Relaxed structures from a DFT study of Hf on Al's site next to Zr on Al's site in AlN (P63mc)

They can include metastable forms, forms that only their symmetry keeps from distorting, and reference structures, such as a clean host or a free molecule. Many lattices were held, and may come from another functional. Learned potentials proposed many of the starting structures, and made any amorphous part.

A supercell with the defect (78 Al, 1 Hf, 80 N and 1 Zr atoms, charge -1, net moment 1 μB), relaxed in HSE06:
160
Lattice="-12.4285 0 0 6.2142 -5.3817 9.9579 -1.5536 13.4542 0" pbc="T T T"
Al -12.467 1.827 0.028
Al -9.303 1.854 0.014
Al -10.874 4.48 -0.001
Al -1.57 4.494 0.001
Al -3.132 7.146 0.007
Al -12.423 7.152 0.001
Al -9.31 7.155 0.006
Al -10.87 9.815 0.029
Al -7.764 9.86 0.005
Al -9.273 12.54 0.016
Al -6.228 12.559 0.007
N -1.798 -0.745 1.836
N -1.553 9.56 1.834
N -7.692 -0.902 1.903
N -4.693 -0.891 1.902
N -6.218 1.796 1.895
N -3.14 1.846 1.892
N -0.003 1.814 1.928
N -9.273 1.874 1.903
N -10.865 4.477 1.903
N -7.749 4.512 1.903
N -4.681 4.486 1.9
N -1.56 4.485 1.901
N -3.143 7.115 1.909
N 0.029 7.117 1.899
N -9.31 7.164 1.912
N -6.213 7.182 1.905
N -10.862 9.852 1.929
N -7.757 9.858 1.913
N -4.655 9.869 1.908
N -10.551 -0.704 1.986
Zr -1.531 11.667 2.035
Al -7.771 0.892 2.483
Al -4.664 0.902 2.481
Al -10.815 0.991 2.533
Al -1.595 0.958 2.497
Al -9.297 3.626 2.498
Al -6.219 3.58 2.485
Al -3.122 3.611 2.488
Al -0.002 3.605 2.498
Al -10.858 6.258 2.494
Al -7.753 6.29 2.504
Al -4.686 6.261 2.507
Al -1.556 6.274 2.484
Al -3.13 8.905 2.498
Al 0.027 8.901 2.497
Al -9.309 8.958 2.499
Al -6.205 8.966 2.5
Al -10.777 11.668 2.536
Al -7.747 11.654 2.505
Al -4.709 11.674 2.503
N -9.283 -1.806 4.426
N -6.202 -1.793 4.401
N -3.112 -1.791 4.397
N 0.015 -1.787 4.413
N -7.767 0.895 4.388
N -4.657 0.898 4.387
N -1.558 0.916 4.395
N 1.56 0.942 4.424
N -9.315 3.602 4.395
N -6.215 3.581 4.385
N -3.107 3.593 4.387
N -0.003 3.603 4.396
N -7.758 6.283 4.414
N -4.677 6.277 4.419
N -1.556 6.277 4.384
N 1.556 6.275 4.391
N -9.315 8.965 4.394
N -6.21 8.96 4.414
N -3.112 8.959 4.391
N 0.007 8.957 4.392
Al -1.527 -0.901 4.949
Al 1.554 -0.894 4.927
Al -7.754 -0.894 4.997
Al -4.654 -0.894 4.989
Al -9.31 1.802 4.989
Al -6.213 1.784 4.972
Al -3.109 1.797 4.983
Al -0.003 1.805 4.986
Al -7.762 4.479 4.979
Al -4.662 4.471 4.973
Al -1.557 4.487 4.983
Al 1.554 4.485 4.982
Al -9.326 7.177 4.977
Al -6.218 7.176 5.032
Al -3.103 7.175 4.975
Al -0.003 7.172 4.976
Al -7.77 9.872 4.975
Al -4.647 9.873 4.973
Al -1.551 9.888 4.95
Al 1.552 9.862 4.981
N -6.228 -3.572 6.86
N -3.094 -3.577 6.866
N -0.004 -3.597 6.872
N 3.095 -3.586 6.875
N -7.763 -0.892 6.891
N -4.66 -0.9 6.887
N -1.552 -0.887 6.866
N 1.561 -0.89 6.863
N -6.212 1.776 6.868
N -3.108 1.79 6.881
N -0.003 1.802 6.885
N 3.112 1.787 6.878
N -7.768 4.457 6.867
N -4.654 4.459 6.857
N -1.558 4.481 6.884
N 1.551 4.482 6.875
N -9.344 7.185 6.865
N -3.097 7.175 6.864
N -0.009 7.175 6.867
N -6.228 7.169 6.99
Al 0.006 -1.791 7.432
Al -4.613 6.24 7.444
Al -6.217 9.035 7.448
Al -6.218 -1.787 7.482
Al -3.093 -1.781 7.463
Al 3.1 -1.787 7.454
Al -7.768 0.898 7.475
Al -4.657 0.892 7.472
Al -1.55 0.896 7.464
Al 1.552 0.891 7.455
Al -6.205 3.568 7.45
Al -3.104 3.576 7.484
Al 0 3.589 7.478
Al 3.095 3.571 7.466
Al -7.843 6.234 7.475
Al -1.55 6.276 7.47
Al 1.534 6.277 7.461
Al -3.107 8.967 7.463
Al -0.008 8.968 7.46
Al 3.098 8.984 7.451
N 4.639 -4.445 9.333
N -4.675 -4.267 9.319
N -6.191 3.545 9.331
N 3.064 3.525 9.346
N 4.417 6.135 9.341
N -4.49 6.154 9.315
N 1.49 6.275 9.339
N -1.57 -4.495 9.371
N 1.542 -4.484 9.366
N -6.236 -1.762 9.38
N -3.085 -1.753 9.361
N -0.004 -1.8 9.353
N 3.095 -1.782 9.36
N -4.652 0.888 9.369
N -1.542 0.9 9.366
N 1.537 0.881 9.36
N 4.652 0.9 9.375
N -3.09 3.552 9.383
N 0.003 3.588 9.376
N -1.533 6.268 9.361
Al 4.643 4.367 9.927
Hf -6.214 7.176 9.854
Al 3.005 7.218 9.928
Al -0.009 -3.588 9.952
Al 3.088 -3.571 9.951
Al -1.536 -0.882 9.954
Al 1.539 -0.902 9.95
Al 0.005 1.798 9.956
Al 1.565 4.493 9.954
